initially bare Cu(100), after adsorbing 23.7 H per nm², 1.01 nm² cell
functional: r2SCAN+rVV10
remark: a rebuilt layer, which a real surface needn't reach; from a provisional projection
average ICOHP of the H-Cu bonds for added H coordinated to 3 Cu: -1.33 eV
⟨ICOBI⟩(H–Cu), added H, CN_Cu = 3: 0.16